{"formula": "Mg5Zn2O7", "sg": "C2/m, No. 12", "case": "substitutional aluminum impurity at the zinc site, substitution level 1/6", "xc": "PET-OMat-S+D3(BJ) (machine-learned potential)", "energy of substitution [eV]": -1.52}
{"formula": "Zr2InC MAX phase", "sg": "P6_3/mmc, No. 194", "case": "substitutional chlorine impurity at the carbon site, substitution level 1/8", "xc": "DFT (PBEsol)", "energy of substitution [eV]": 0.97}